Calculated properties

Formula & Space group & Method & E above hull [meV per atom] & Theoretical density [g/cc] \\
\hline
KCaCoCl$_5$ & C2/c & r2SCAN+U+rVV10 & 40 & 2.33 \\